Calculated properties

crystal & symmetry & case & experiment & method & magnetic moment [μB/atom] \\
\hline
rhombohedral Ba$_{4}$TiRu$_{3}$O$_{12}$ & R$\bar{3}$m & at a pressure of 2.5 GPa & - & PBEsol & 0.13 \\
cubic RhCo$_{7}$ & Fm$\bar{3}$m & +1.5% equibiaxial strain in (001) & - & PBEsol & 1.55 \\
U2Co3Si & P63/mmc & +2.4% biaxial strain in the (0001) plane & - & PBEsol & 0.14 \\
monoclinic Ni$_{7}$Cu$_{3}$ & C2/m & - & Cu0.3Ni0.7 (alloy): saturation moment per atom 0.17 μB (150 K, 23.4 nm thick film, at 4.5 kOe, polarized neutron reflectometry) & BEEF-vdW & 0.34 \\